According to HSE, a two-dimensional crystal of PtPdTe3S has a density of states within about 0.4 eV of the Fermi level of 0.387 states/eV per atom.
According to AM05, a neutral Sb-on-Zr antisite (5-fold site) in Zr5Sb3 (P63/mcm) (48-atom cell) has a density of states within about 0.4 eV of the Fermi level of 0.727 states/eV per atom.
At the r²SCAN level, a neutral V vacancy in LaV2Si2C (P4/mmm) (24-atom cell) (remark: doubtful: the cells may be in different spin or electronic states, so their differences needn't come from the stated change) shows a density of states within about 0.4 eV of the Fermi level of 0.421 states/eV per atom.
According to WC, arsenic replacing selenium in Sr2Fe3O3Se2 (Pbam, no. 55) (substituted fraction x = 1/8) has a density of states within about 0.4 eV of the Fermi level of 0.550 states/eV per atom, a spin polarisation near the Fermi level of -56.60 %, a net spin moment of the cell of 46.24 μB and a largest spin moment on one atom of 3.498 μB.
According to GGA-PBEsol, a neutral titanium-on-tantalum antisite defect (next to 5 Si, 6 Ta and 4 Ti) in Ti5Ta5Si6 (Amm2, no. 38) (supercell size: 32 atoms) has a density of states within about 0.4 eV of the Fermi level of 0.740 states/eV per atom.
According to r²SCAN, Ga substituting for Fe in SrFe2OS2 (Pmmn) (25% Ga) (remark: not the ground state; doubtful: the average over energy may be far from the value at the Fermi level itself, and can even change the other way) has a density of states within about 0.4 eV of the Fermi level of 0.291 states/eV per atom.
According to r2SCAN+SOC, a neutral Zn-on-Nb antisite in Nb3Zn (Pm-3n) (32-atom cell) has a density of states within about 0.4 eV of the Fermi level of 1.050 states/eV per atom.
According to DFT-LDA, phosphorus replacing selenium (next to 3 Mo) in NbMoS3Se (Cm, no. 8) (substituted fraction x = 1/6) has a density of states within about 0.4 eV of the Fermi level of 0.455 states/eV per atom, a net spin moment of the cell of 0.000 μB and a largest spin moment on one atom of 0.000 μB.
At the GGA-PBEsol level, a neutral molybdenum-on-tungsten antisite defect in B2 W0.5Mo0.5 (supercell size: 32 atoms) shows a density of states within about 0.4 eV of the Fermi level of 0.563 states/eV per atom.
According to r²SCAN, Ag5Cu4 (P31m) has a density of states within about 0.4 eV of the Fermi level of 0.247 states/eV per atom.
According to N12-SX, a neutral indium-on-magnesium antisite defect in MgInAl (I4mm, no. 107) (supercell size: 27 atoms) has a density of states within about 0.4 eV of the Fermi level of 0.377 states/eV per atom.
At the HSE level, Y2IrNi3Ga4 (C222) shows a density of states within about 0.4 eV of the Fermi level of 0.462 states/eV per atom.
According to OFR2, the neutral strontium vacancy (9-fold site) in Sr3Pd2As3 (P21/m, no. 11) (supercell size: 32 atoms) has a density of states within about 0.4 eV of the Fermi level of 0.452 states/eV per atom.
At the HISS level, a neutral H interstitial in ScRhIn5 (P4/mmm) (28-atom cell) shows a density of states within about 0.4 eV of the Fermi level of 0.253 states/eV per atom.
At the GGA-PBEsol level, tin replacing indium (site 3 of 4) in LaY2In9 (P4/mmm, no. 123) (substituted fraction x = 1/18) shows a density of states within about 0.4 eV of the Fermi level of 0.447 states/eV per atom.
According to GGA-PBEsol, the neutral titanium vacancy (11-fold site) in Ti2Si (P31m, no. 157) (supercell size: 27 atoms) has a density of states within about 0.4 eV of the Fermi level of 0.889 states/eV per atom.
According to GGA-PBEsol, silicon replacing germanium in SrMgIrGe2 (I-4m2, no. 119) (substituted fraction x = 1/10) has a density of states within about 0.4 eV of the Fermi level of 0.557 states/eV per atom.
According to r²SCAN, Pd2Au2AgCu2 (C2/m, no. 12) has a density of states within about 0.4 eV of the Fermi level of 0.290 states/eV per atom.
According to HSE03, As substituting for Ge in Mn2Ge (P63/mmc) (25% As) has a density of states within about 0.4 eV of the Fermi level of 0.617 states/eV per atom, a spin polarisation near the Fermi level of -48.90 %, a net spin moment of the cell of 33.47 μB and a largest spin moment on one atom of 4.259 μB.
At the r2SCAN+rVV10 level, the neutral cobalt vacancy (next to 6 Co and 6 Ru) in Ru3Co5 (Cmm2, no. 35) (supercell size: 32 atoms) shows a density of states within about 0.4 eV of the Fermi level of 1.092 states/eV per atom, a spin polarisation near the Fermi level of -15.78 %, a net spin moment of the cell of 34.53 μB and a largest spin moment on one atom of 1.964 μB.
According to OFR2, Y4In2O (P21/m) has a density of states within about 0.4 eV of the Fermi level of 0.608 states/eV per atom.
According to HSE06+D3(BJ), Br substituting for Te in 1T-SiTe2 (P-3m1) (1 in 18) has a density of states within about 0.4 eV of the Fermi level of 0.234 states/eV per atom.
At the GGA-PBEsol level, a neutral W-on-Nb antisite (site 1 of 5) in Nb14WZn (P4/mmm) (32-atom cell) shows a density of states within about 0.4 eV of the Fermi level of 1.035 states/eV per atom.
According to optB88-vdW, a neutral Pb vacancy in La5Pb3Se (P63/mcm) (36-atom cell) has a density of states within about 0.4 eV of the Fermi level of 0.862 states/eV per atom.
At the GGA-PBEsol level, the neutral oxygen vacancy in MgLa2VO6 (R-3, no. 148) (supercell size: 30 atoms) shows a density of states within about 0.4 eV of the Fermi level of 0.334 states/eV per atom, a spin polarisation near the Fermi level of 98.08 %, a net spin moment of the cell of 5 μB and a largest spin moment on one atom of 1.260 μB.
According to GGA-PBEsol, Gd4RhIn (F-43m, no. 216) has a density of states within about 0.4 eV of the Fermi level of 1.574 states/eV per atom, a spin polarisation near the Fermi level of -40.37 %, a shear modulus (Hill average) of 27.66 GPa, a Young's modulus (Hill average) of 72.34 GPa, an elastic constant C11 of 102.2 GPa and an elastic constant C12 of 42.81 GPa.
According to rev-vdW-DF2, Sn3Ge11 (R3m, no. 160) has a density of states within about 0.4 eV of the Fermi level of 0.071 states/eV per atom.
At the r²SCAN level, the neutral silicon vacancy (site 5 of 9) in WCo4NiSi9 (R3m, no. 160) (supercell size: 45 atoms) shows a density of states within about 0.4 eV of the Fermi level of 0.289 states/eV per atom.
According to r²SCAN, iodine replacing sulfur (site 3 of 4) in TiMoS2Se2 (Pm, no. 6) (12.5% I doping) has a density of states within about 0.4 eV of the Fermi level of 0.421 states/eV per atom.
According to PBEsol+D3, SnSeTe (Pnma, no. 62) has a density of states within about 0.4 eV of the Fermi level of 0.281 states/eV per atom.
At the GGA-PBEsol level, cadmium replacing silver in Y2RuAgC (P4/mmm, no. 123) (substituted fraction x = 1/6) shows a density of states within about 0.4 eV of the Fermi level of 0.440 states/eV per atom.
According to r2SCAN+SOC, a neutral Bi-on-Sn antisite in Ba3Sn2BiO9 (P-3m1) (30-atom cell) has a density of states within about 0.4 eV of the Fermi level of 0.081 states/eV per atom.